We ran r2SCAN+rVV10 on CsHgPuS3 in Cmcm and found that its distance between the nearest mercury and sulfur atoms is 2.47 Å, its distance between the nearest plutonium and sulfur atoms is 2.83 Å and its distance between the nearest cesium and sulfur atoms is 3.48 Å.
We ran DFT (r2SCAN) on ordered Hf0.5Zr0.5Ge in Pmc2_1 and found that its ρλ along the worst axis is 47.2 ×10⁻¹⁶ Ω m².
We ran DFT (r2SCAN) on La3Ir2Zn4 in C2/m and found that its interband imaginary permittivity ε″ at 0.5 eV is 91, its interband imaginary permittivity ε″ at 0.75 eV is 62, its interband imaginary permittivity ε″ at 1 eV is 36, its interband imaginary permittivity ε″ at 1.25 eV is 27, its interband imaginary permittivity ε″ at 1.5 eV is 21 and its interband imaginary permittivity ε″ at 2 eV is 14.
When Al2TiI2Br6 in C2/m is calculated with r2SCAN+U+rVV10, the magnitude of the Ti spin magnetic moment with spin-orbit coupling is 1.63 μB.
When YGa2 in P6/mmm is calculated with DFT (r2SCAN), the average atomic basin volume of yttrium from Bader analysis is 16.9 Å³ and the average atomic basin volume of gallium from Bader analysis is 22.8 Å³.
When AgAuTeS3 in P21/m is calculated with DFT (r2SCAN), the bulk elastic modulus is 34 GPa.
We ran DFT (r2SCAN) on Mg3Ag2Zn4 in C2/m and found that its average atomic basin volume of magnesium from Bader analysis is 7.0 Å³, its average atomic basin volume of silver from Bader analysis is 25.6 Å³ and its average atomic basin volume of zinc from Bader analysis is 20.6 Å³.
When LaPaN2Te in I4mm is calculated with DFT (r2SCAN), the E_f is -1.95 eV per atom.
When HfWAl6 in P4/mmm is calculated with DFT (r2SCAN), the interband imaginary permittivity ε″ at 0.5 eV is 13, the interband imaginary permittivity ε″ at 0.75 eV is 23, the interband imaginary permittivity ε″ at 1 eV is 19, the interband imaginary permittivity ε″ at 1.25 eV is 19, the interband imaginary permittivity ε″ at 1.5 eV is 23 and the interband imaginary permittivity ε″ at 2 eV is 24.
We ran r2SCAN+rVV10 on RbAgB2Br8 in R-3 and found that its average net Bader charge per Rb atom is 0.86 e, its average net Bader charge per Ag atom is 0.56 e, its average net Bader charge per B atom is 1.50 e and its average net Bader charge per Br atom is -0.55 e.
We ran DFT (r2SCAN) on recoil-free γ-ray resonance absorption by iridium-193 in Ni3Rh2Ir2 in C2/m and found that its Ir isomer shift relative to Ir metal is 0.73 mm/s.
When Sc3Ru3Ge2As in P-62m is calculated with DFT (r2SCAN), the reflectance trough wavelength is 530 nm and the reflectance at the dip minimum is 46 %.